1. Sr2TiMoO6 (C2/m): r2SCAN+U ∂Eg/∂p -6.3 meV/GPa, calculated change in band gap per unit volumetric strain 1.13 eV, calculated volume deformation potential of the minimum direct band gap -0.06 eV, normalized volume derivative of the magnetic moment, (V/M)(dM/dV) 0.29, modulus of hydrostatic compression 180 GPa
2. Cs4TlBr5 (I4): r2SCAN+rVV10 ∂Eg/∂p -86.4 meV/GPa, calculated change in band gap per unit volumetric strain 1.22 eV, calculated volume deformation potential of the minimum direct band gap 1.22 eV, modulus of hydrostatic compression 14.1 GPa
3. barium orthothiosilicate (P21/m): r2SCAN+rVV10 ∂Eg/∂p -22.2 meV/GPa, calculated change in band gap per unit volumetric strain 0.75 eV, calculated volume deformation potential of the minimum direct band gap 0.67 eV, modulus of hydrostatic compression 33.8 GPa
4. SrLaTiO4 (Aem2): r2SCAN+U ∂Eg/∂p -35.7 meV/GPa, calculated change in band gap per unit volumetric strain 4.84 eV, calculated volume deformation potential of the minimum direct band gap 4.44 eV, normalized volume derivative of the magnetic moment, (V/M)(dM/dV) 0.05, modulus of hydrostatic compression 136 GPa
5. HgCd4Te5 (R3m): r2SCAN+rVV10 ∂Eg/∂p 61.3 meV/GPa, calculated change in band gap per unit volumetric strain -2.63 eV, calculated volume deformation potential of the minimum direct band gap -2.63 eV, modulus of hydrostatic compression 42.9 GPa
6. YSbSe3 (P21/m): r2SCAN+rVV10 ∂Eg/∂p -41.5 meV/GPa, calculated change in band gap per unit volumetric strain 1.18 eV, calculated volume deformation potential of the minimum direct band gap 2.02 eV, modulus of hydrostatic compression 28.5 GPa
7. Sr2SnTe2S2 (P21/m): r2SCAN+rVV10 ∂Eg/∂p -97.1 meV/GPa, calculated change in band gap per unit volumetric strain 3.33 eV, calculated volume deformation potential of the minimum direct band gap 2.18 eV, modulus of hydrostatic compression 34.2 GPa
8. triclinic potassium gadolinium double molybdate: r2SCAN meta-GGA ∂Eg/∂p -23.0 meV/GPa, calculated change in band gap per unit volumetric strain 1.16 eV, calculated volume deformation potential of the minimum direct band gap 1.28 eV, normalized volume derivative of the magnetic moment, (V/M)(dM/dV) 0.01, modulus of hydrostatic compression 50.5 GPa